Simulation summary

r²SCAN gives CaLaO(BO$_3$) (space group #189) an electronic permittivity by r2SCAN of 3.45.
r²SCAN predicts that Lu2CI2 (space group R-3m) has an electronic permittivity by r2SCAN of 7.67.
r²SCAN gives Tl$_2$CdSnSe$_4$ (space group #121) an electronic permittivity by r2SCAN of 8.49.
r²SCAN predicts that ZrO$_2$ (space group #62) has an electronic permittivity by r2SCAN of 4.69. Experimentally, ZrO2 (phase not stated) has an electronic permittivity of 4.8 (refractive index squared).
r²SCAN gives ScGaO$_3$ (space group #160) an electronic permittivity by r2SCAN of 4.14.
r²SCAN predicts that BiCd$_2$O$_2$(AsO$_4$) (space group #36) has an electronic permittivity by r2SCAN of 4.15.
r²SCAN gives Sr$_2$PH (space group #166) an electronic permittivity by r2SCAN of 5.74.
r²SCAN gives BN (space group F-43m) an electronic permittivity by r2SCAN of 4.45. Experiment gives it an electronic permittivity of 4.5 (cubic, 300 K).
r²SCAN predicts that CuAlSi$_2$As$_4$ (space group #82) has an electronic permittivity by r2SCAN of 12.05.
r²SCAN gives HfOS (space group #198) an electronic permittivity by r2SCAN of 6.56.
r²SCAN predicts that SrAlSiH (space group #156) has an electronic permittivity by r2SCAN of 11.29.
r²SCAN predicts that KAgZnS$_2$ (space group #119) has an electronic permittivity by r2SCAN of 5.15.
r²SCAN gives Ce$_3$GeO$_8$ (space group #121) an electronic permittivity by r2SCAN of 6.42.
r²SCAN gives CsBrCl2 (space group R-3m) an electronic permittivity by r2SCAN of 3.31.
r²SCAN gives Tl$_8$B$_2$Se$_6$BrCl (space group #38) an electronic permittivity by r2SCAN of 6.24.
r²SCAN gives CsYZnSe$_3$ (space group #63) an electronic permittivity by r2SCAN of 5.04.